{"compound": "(2×1) phase of H-covered Si(001)", "system": "reaction GeH2(g) + H* → GeH3* (insertion in a surface bond) at a surface Si atom, lateral cell area of 2.36 nm²", "method": "ωB97M-V//r²SCAN+rVV10", "remark": "not checked against measurements", "adsorption energy before reaction (negative if bound) [eV]": -0.88, "reaction energy (from the separated reactants to the product) [eV]": -2.01}